Simulation summary

* Mo2ZnC in R3m: PET-OMAD-S (machine-learned potential) lowest optical phonon at the zone centre (negative if imaginary) 107.4 cm⁻¹
* LiSb<sub>3</sub>O<sub>4</sub>Cl<sub>2</sub> in Amm2: SevenNet-l3i5+D3(BJ) (machine-learned potential) lowest optical phonon at the zone centre (negative if imaginary) 73.08 cm⁻¹
* PbHgZnSe<sub>3</sub> in P3m1: PET-OMat-S (machine-learned potential) lowest optical phonon at the zone centre (negative if imaginary) 10.68 cm⁻¹
* As<sub>2</sub>InSe<sub>4</sub>Cl in C2/m: DFT-r2SCAN lowest optical phonon at the zone centre (negative if imaginary) -38.19 cm⁻¹
* SiTe<sub>3</sub> in P4/mmm: DFT-PBEsol lowest optical phonon at the zone centre (negative if imaginary) -140.1 cm⁻¹
* Cd<sub>2</sub>SO<sub>4</sub> in P2/c: MACE-MPA-0+D3(BJ) (machine-learned potential) (remark: doubtful) lowest optical phonon at the zone centre (negative if imaginary) 20.05 cm⁻¹
* Cd<sub>2</sub>In<sub>2</sub>O<sub>5</sub> in R3m: MACE-MPA-0 (machine-learned potential) lowest optical phonon at the zone centre (negative if imaginary) 38.81 cm⁻¹
* 4H-ZnS in P63mc: DFT-PBEsol lowest optical phonon at the zone centre (negative if imaginary) 56.83 cm⁻¹, mean electronic relative permittivity 6.031, long-wavelength refractive index (mean over directions) 2.456, birefringence (extraordinary less ordinary index) 0.012 [lab value: ZnS (phase not stated): electronic permittivity = 5; ZnS (sphalerite, F-43m): refractive index = 2.368 (visible); ZnS (wurtzite, P63mc): size of the birefringence = 0.02]
* ordered Sn<sub>0.25</sub>Ge<sub>0.75</sub>Se<sub>0.75</sub>Te<sub>0.25</sub> in Amm2: DFT-PBEsol lowest optical phonon at the zone centre (negative if imaginary) 18.83 cm⁻¹
* Y<sub>3</sub>In<sub>2</sub>N<sub>5</sub> in Immm: DFT-r2SCAN lowest optical phonon at the zone centre (negative if imaginary) 86.04 cm⁻¹
* V<sub>7</sub>Mo in P4/mmm: SevenNet-0 (machine-learned potential) lowest optical phonon at the zone centre (negative if imaginary) 26.16 cm⁻¹
* ordered GeS<sub>0.2</sub>Se<sub>0.8</sub> in I4/m: PET-OMat-S (machine-learned potential) lowest optical phonon at the zone centre (negative if imaginary) -124.5 cm⁻¹